First-principles data

[DD-PBE0 on HSE06 geometries] c-Si, Scᵢ, charge +1, spin 1, about C3v symmetry, nucleus: Si with 4 Si at 2.32 to 2.49 Å and 1 Sc at 2.51 Å, 2.51 Å from the atom with the most spin, mean of 3 alike (remark: the ground state is unsure; the isotropic part lacks core polarization): ²⁹Si Fermi contact term = -27.6 MHz, anisotropic ²⁹Si hyperfine constant b (A∥ = a + 2b) = -1.42 MHz